DFT results

crystal	space group	functional	refractive index along the b axis at 589 nm	refractive index at 589 nm nearly normal to the bc plane	589 nm refractive index for polarization 6° off the c-axis
C6H4Br2O2S	Cc	r2SCAN+rVV10 shifted to the HSE06 gap	1.82	1.91	1.96